When the etch step (*Si)SnF3 + F2(g) → *SiF + SnF4(g) (F2 breaking the last Sn-Si back bond; once the site has reacted with 2 F2; Sn in place of the reacting Si atom) on Si(100)(2×1) with two F atoms per dimer (one on each Si) (1.18 nm² supercell) is calculated with r²SCAN+rVV10 (remark: may include the relief of strain in an etched pit), the ZPVE term in ΔE_r (sep. reactants → sep. products) is 0.04 eV.